First-principles data

Crystal & Symmetry & Method & N-type doping limit below the conduction-band bottom [eV] \\
\hline
LaBi3S6 & P21/m & the study of doping limits (r²SCAN, against HSE06's band edges) & 0.33 \\